Calculated properties

alpha-NaHg(001) slab, 5.3 Å thick by GGA-PBE => surface energy 0.23 J m⁻²